Calculations on KCuCoSe2 (Cccm) with GGA-PBE yield an atomic volume of 22 A^3/atom. Calculations on Th2V4O13 (#139) with r²SCAN yield an atomic volume of 12 A^3/atom. Calculations on BaPbO2 (#9) with r2SCAN+rVV10 yield an atomic volume of 20 A^3/atom. With r²SCAN, we obtain for URuSi (#62) an atomic volume of 18 A^3/atom.